transition-state theory on r2SCAN+rVV10 (no better than guessing on published processes) gives the initial uptake of tetrakis(dimethylamido)hafnium after the inhibitor (dimethylamino)trimethylsilane (100 Pa; a layer with a one-molecule gap in each cell wherever it stays) on bare Ru(0001) as against amorphous HfO$_{2}$ with 6.7 × 10¹⁴ OH/cm² (precursor gas at 10 Pa) (remark: this method missed its lab check on sticking probabilities; first steps on ideal surfaces, not a film's selectivity; one patch of a glass that a learned potential made; this approach missed its lab check on selectivity; uptake on HfO2 is rough; uptake on Ru(0001) may be too high) a log10 of the uptake rate ratio of Ru(0001) to HfO$_{2}$ at 150 °C of 0.0 and a log10 of the uptake rate ratio of Ru(0001) to HfO$_{2}$ at 250 °C of 0.0.